* gallium aluminum phosphide (GaAlP2) (space group R3m), -0.75% biaxial strain in the (11-20) plane: GFN1-xTB (tight binding) E_strain 1.073 meV atom⁻¹, mean in-plane stress (negative in compression) -1.069 GPa
* cobalt silicide (CoSi) (space group Fm-3m): revPBE electronic density of states near the Fermi level (within about 0.2 eV) 0.785 states/eV per atom, mean magnitude of the group velocity on the Fermi surface 4.208 10⁵ m/s, E − E(P213) 693.1 meV atom⁻¹
* yttrium scandium nitride (YSc2N3) (space group P-3m1): HSEsol calculated smallest valence-to-conduction band gap at the same k-point 1.732 eV
* cubic double perovskite Ba2ZnWO6, +2.4% uniaxial strain along [110], other dimensions held: HSE06@PBE calculated smallest valence-to-conduction band gap at the same k-point 4.888 eV
* SiC (space group R-3m), -0.8% uniaxial strain along [11-20]: HSE06@PBE calculated smallest valence-to-conduction band gap at the same k-point 2.664 eV; vs measured: unstrained SiC (3C, F-43m): smallest direct gap = 6.0 eV (298 K)
* rock-salt HfC (space group Fm-3m), +1% uniaxial strain along [001]: PET-MAD-S 1.6 (machine-learned potential) E_strain 1.821 meV atom⁻¹, uniaxial normal stress (compression negative) 4.523 GPa
* LiRuSc2 (space group Fm-3m): LDA formation energy per atom -0.39 eV atom⁻¹
* cubic Y2O3 (space group Ia-3), at 4 GPa: HSE06@PBE calculated band gap 5.89 eV; vs measured: Y2O3 (cubic, Ia-3) at ambient pressure: band gap = 5.6 eV
* Hf2Ti3SiCN3 (space group Imm2), at 1.5 GPa: GGA-PBEsol electronic density of states near the Fermi level (within about 0.2 eV) 0.406 states/eV per atom
* FeGa3 (space group P42/mnm): r2SCANh calculated smallest valence-to-conduction band gap at the same k-point 1.523 eV
* Bi3InS3Se3 (space group R3m), +2% biaxial strain in the (001) plane, other dimensions held: PBE+D3(BJ) hole effective mass (harmonic mean over directions) 0.819 m_e, E_strain 7.086 meV atom⁻¹, mean in-plane stress (negative in compression) 2.147 GPa
* palladium nickel germanide (Pd3NiGe4) (space group Pm): GGA-PBEsol minimum first-shell coordination distance d_min of Ge 2.404 angstrom, largest Ge–ligand distance in the first coordination shell 2.845 angstrom
* monoclinic LiYO2, -2.4% uniaxial strain along [010]: GGA-PBEsol E_strain 3.145 meV atom⁻¹, uniaxial normal stress (compression negative) -3.212 GPa
* Hg4Zn4S3Te5 (space group P3m1): GGA-PBEsol formation energy per atom -0.28 eV atom⁻¹
* Ba2TiSnO6 (space group P4/mmm), +2.4% biaxial strain in the (001) plane: GGA-PBEsol calculated band gap 2.17 eV
* CsKHfF6 (space group P3m1), +2.4% biaxial strain in the (0001) plane: PET-OMat-S (machine-learned potential) atomic volume 19.8 Å3/atom
* HfZrC2 (space group R-3m), on the lattice of HfTiC2: r²SCAN mean NN distance 2.241 angstrom, ⟨dNN⟩ (Zr site, 6-fold coordination) 2.258 angstrom
* MnPb3Se2Te2 (space group Pm): SevenNet-0 (machine-learned potential) (remark: not the ground state) atomic volume 31.8 Å3/atom
* BaCaTi2O6 (space group Fm-3m), +3% biaxial strain in the (110) plane: GGA-PBEsol mass density 4.923 g cm⁻³, mean NN distance 2.126 angstrom, minimum first-shell coordination distance d_min of Ca 2.714 angstrom, largest Ca–ligand distance in the first coordination shell 2.848 angstrom, ε⊥ (normal to the (110) plane) -1.834 %
* NaMg14Nb intermetallic (space group P-6m2), -1.5% biaxial strain in the (11-20) plane: GGA-PBEsol (remark: doubtful) E_strain 0.759 meV atom⁻¹
* ReMoN2O2 (space group Pc): r²SCAN electronic density of states near the Fermi level (within about 0.4 eV) 0.303 states/eV per atom
* GaAl2As2Sb (space group P3m1): PET-OMAD-S (machine-learned potential) atomic volume 24.9 Å3/atom
* hexagonal BaZrSe3: PET-OMAD-S (machine-learned potential) formation energy per atom -1.62 eV atom⁻¹
* potassium lanthanum chromium oxide (KLaCrO3) (space group C2), +2.4% biaxial strain in the (001) plane: HSE calculated band gap 2.38 eV
* lead palladium oxide (PbPd2O3) (space group Cmmm): LDA formation energy per atom -0.71 eV atom⁻¹
* lanthanum aluminum oxide (LaAlO3) (space group Imma), +1.2% biaxial strain in the (001) plane: GGA-PBE E_strain 3.725 meV atom⁻¹, mean in-plane stress (negative in compression) 4.446 GPa
* Li2F (space group P-3m1), +1.6% uniaxial strain along [11-20], other dimensions held: GGA-PBEsol (remark: doubtful) electronic density of states near the Fermi level (within about 0.2 eV) 0.137 states/eV per atom
* Ga5P4As (space group I-4m2): AM05 atomic volume 21.0 Å3/atom
* Pt3Fe3Co2 intermetallic (space group P-4m2): PET-OMat-S (machine-learned potential) (remark: without LO-TO splitting) highest-frequency Γ mode without LO–TO splitting 231 cm⁻¹
* HfTiSe4 (space group Pm): GGA-PBE E − E(P21/m order, 50% unlike pairs) -1.331 meV atom⁻¹
* MoSeTe (space group P-3m1), +1% biaxial strain in the (0001) plane: GW (G0W0@PBE) (remark: doubtful) calculated smallest valence-to-conduction band gap at the same k-point 1.496 eV
* Ag6AlPb intermetallic (space group Pmm2): MACE-MPA-0 (machine-learned potential) (remark: without LO-TO splitting) highest-frequency Γ mode without LO–TO splitting 184 cm⁻¹